Computed values

We ran r²SCAN+SOC on the (111) surface of In₂Ti₆N (Fm3̄m, No. 225) (19.1 Å thick) and found that its DOS near EF (about ±0.2 eV) is 1.203 states/eV per atom.